Computed values

* beta-gallium oxide, substitutional nitrogen on the oxygen site complexed with substitutional lithium on the gallium site (NO–LiGa), charge 0, spin 1/2, on the O site with 3 Ga at a mean 1.91 Å and the Ga site with 6 O at a mean 2.00 Å, about C1 symmetry, nucleus: Ga with 4 O at 1.80 to 1.96 Å, 2.78 Å from the atom with the most spin: HSE06 ⁶⁹Ga quadrupolar coupling constant C_Q 45.5 MHz, η 0.21, integrated spin magnetization in the atom's Voronoi volume 0.000 electrons, l = 0 projected spin population in the atom's PAW sphere -0.001 electrons, spin-up minus spin-down p occupation in the atom's PAW sphere -0.001 electrons, d-projected spin magnetization within the atom's PAW sphere 0.001 electrons